DFT results

orthorhombic Pt3Rb2Se4 in Fmmm / HSE06 / calculated band gap: 1.95 eV
CrMoO3 in R3c / r²SCAN / calculated band gap: 0.85 eV